Task: estimate the r2SCAN+rVV10 result for the V₈N(100) [P4₂/mnm]/Cu(110) [Fm-3m] interface, coincidence cell 3.
Answer: work of separation (WoS) 4.01 J/m2, closest atomic contact across the interface 2.31 Å and contact potential difference 0.467 eV

Q: What does r2SCAN+rVV10 with HSE06 band edges give for AgLaOS(001) [P4/nmm] contacted by Ti₂AlN(0001) [P6₃/mmc] (remark: this method failed a lab check: a barrier's change between two metals on one substrate)?
A: The electron barrier height is 0.790 eV and the hole barrier height is 1.60 eV.

Task: estimate the r2SCAN+rVV10 with HSE06 band edges result for ZnPS3 on PtSeS (remark: this method failed a lab check: barrier for holes).
Answer: Ev(PtSeS) - Ev(ZnPS₃) 0.0810 eV

Q: What does DFT-r2SCAN give for In₂AsP(001) with an IrGe overlayer?
A: The energy per unit interface area is 0.846 J/m2.

Task: estimate the r2SCAN+rVV10 result for the TiAlN₂(001) [P4/mmm] [rock salt (100)]/TeO₂(101) [P4₁2₁2] interface (remark: this method failed a lab check: work of separation).
Answer: work of separation (WoS) 2.15 J/m2

Task: estimate the r2SCAN+rVV10 with HSE06 band edges result for MgSc₂S₄(100) [Fd-3m] on top of MgIn₂S₄(100) [Fd-3m].
Answer: Ev(MgSc₂S₄) - Ev(MgIn₂S₄) 0.0777 eV and Ec(MgSc₂S₄) - Ec(MgIn₂S₄) -0.0410 eV

Q: What does r2SCAN+rVV10 give for the LaTaO₄(100) [P2₁/c]/CoF₂(100) [P4₂/mnm] interface?
A: The work of separation (WoS) is 0.986 J/m2, the closest atomic contact across the interface is 1.95 Å and the interfacial dipole shift is -0.878 eV.

Task: estimate the r2SCAN+rVV10 result for the Ir₂P(100) [Fm-3m]/BaCu₂O₂(001) [I4₁/amd] interface.
Answer: closest atomic contact across the interface 2.19 Å and interfacial dipole shift 2.61 eV